| Crystal | System | Theory | Remark | Intrinsic activation energy of the surface step, from the adsorbed reactant [eV] |
|---|---|---|---|---|
| SiH(CH3)3(ads) → SiH(CH3)2(ads) + CH3(ads) on Br-covered Mo(110), initial Br coverage 5.3 atoms nm⁻² | 1.12 nm² cell | rev-vdW-DF2 | this method missed its lab check on clean surfaces' barriers; the layer rearranges into a higher form than its reference, and a lower one may exist; only an estimate, as no saddle converged | 0.64 |